DFT results

We ran DFT-HSE06 on Br4CsOV in No. 5 and found that its calculated direct gap E_g^dir is 1.86 eV and its calculated E_g (with SOC) is 1.84 eV.
We ran DFT-HSE06 on Br2F4RuTl2 in No. 2 and found that its calculated direct gap E_g^dir is 1.74 eV.
When Sr2TbPaO6 in P21/c is calculated with DFT-HSE06 (remark: 4f levels left out), the calculated direct gap E_g^dir is 5.54 eV, the calculated E_g (with SOC) is 5.09 eV and the calculated E_g^dir (with SOC) is 5.19 eV.
When Ag2GeO6Te in No. 146 is calculated with DFT-HSE06, the calculated direct gap E_g^dir is 2.02 eV, the calculated E_g (with SOC) is 1.97 eV and the calculated E_g^dir (with SOC) is 1.98 eV.